Simulation summary

AM05 gives a neutral palladium vacancy in intermetallic ScPdNi₂ (space group #123) (32-atom cell, from the pure elements) (remark: doubtful: it includes the strain energy of another functional's geometry) a formation energy E_f of 2.29 eV. PBEsol+DMFT gives intermetallic LaRhGa₅ (space group #123) a largest paramagnetic-state d-shell local moment at long times of 0.027 μ_B and a largest instantaneous d-shell magnetic moment of 1.169 μ_B. HISS predicts that a sheet of Hf2TiS5Se (space group Cm) (1 layer) has a CBM depth below vacuum of 5.21 eV. LDA predicts that a substitutional antimony impurity at the aluminum site (next to 3 C) in Al8 C3 N4 (space group #166) (1 in 24) has a density of electronic states g(E) within roughly 0.4 eV on either side of the Fermi level of 0.115 states/eV per atom.